First-principles data

Q: What does r2SCAN ΔSCF on r2SCAN+rVV10 geometries give for a surface Ga atom (bonded to 3 O, and to F of the adsorbate; 0.1 Å below the adsorbate-free surface's top heavy atom) beside reacted hexafluorobutadiene (split into F (on Ga) and C4F5 (on Ga and O)) on clean (010) surface of β-Ga2O3 (coverage 0.73 per nm²) (remark: its lab check passed, but had no case like this; the surface is metastable, as it has a lower form; other products may be lower)?
A: The binding energy offset of the gallium 2p3/2 photoemission peak from the substrate's own peak is 0.06 eV, the Ga 2p3/2 initial-state shift vs. the substrate line is -0.21 eV and the final-state contribution to the Ga 2p3/2 core-level shift relative to the substrate peak is 0.27 eV.